DFT results

r²SCAN+rVV10 run on Si(111) with all top-layer Si atoms singly H-terminated, reaction Si-H* + AlMe2(OiPr) → Si-AlMe(OiPr)* + CH4 (ligand exchange on a hydrogen-ended surface), slab area 1.15 nm² per cell finished: ZPE contribution to E_a (from the adsorbed state) = 0.00 eV, ΔZPE (separated reactants → transition state) = 0.00 eV, ΔE_ZPE for reactant adsorption before reaction = 0.00 eV, zero-point energy correction to the reaction energy (separated reactants to separated products) = 0.06 eV
r²SCAN+rVV10 run on α-cristobalite SiO2(101) terminated by 4.9 non-geminal single silanol groups per nm², reaction O-SiMe2(NMe2)* + iPrOH → O-SiMe2(OiPr)* + HNMe2 (co-reactant's ligand exchange; following O-H* + SiMe2(NMe2)2 → O-SiMe2(NMe2)* + HNMe2; the grafted Si is bonded to one O of the surface), periodic surface cell, 1.63 nm² finished: ZPE(TS) − ZPE(adsorbed state) = -0.01 eV, ZPE(TS) − ZPE(separated reactants) = 0.01 eV, ΔE_ZPE of adsorption, prior to reaction = 0.02 eV, zero-point energy correction to the reaction energy from the separated reactants to the separated products = 0.02 eV
r²SCAN+rVV10 run on H-terminated Si0.5Ge0.5(001)-(2×1) apart from the reaction site, reaction Si2H6(g) → SiH3* + SiH3* (dissociative adsorption) at the two atoms of one dimer (bare Si and bare Si), periodic surface cell, 2.46 nm² (remark: one random arrangement of the alloy) finished: ZPE(TS) − ZPE(adsorbed state) = 0.01 eV, ZPE(TS) − ZPE(separated reactants) = 0.03 eV, ΔE_ZPE of adsorption, prior to reaction = 0.02 eV, zero-point vibrational energy (ZPVE) correction to the reaction energy of the product relative to the separated reactants = 0.04 eV
r²SCAN+rVV10 run on amorphous Si3N4 with 4.3 NH2 and 4.3 NH per nm², etch step (*N)3Si(OH) + H2O(g) → (*N)2Si(OH)2 + *NH (H2O breaking the Si-N back bond, with a neighbouring group of the surface as the proton's relay), at the Si that starts bonded to O at 1.65, N at 1.74, N at 1.75 and N at 1.77 Å, whose 1.75 Å bond breaks, 1.16 nm² cell (remark: one patch of a glass that a learned potential made; one site of one small amorphous model; the surface is metastable, as it has a lower form) finished: zero-point vibrational energy (ZPVE) correction to the barrier height from the adsorbed state = -0.10 eV, ΔZPE (separated reactants → TS) = 0.01 eV, ΔZPE_ads (before reaction) = 0.11 eV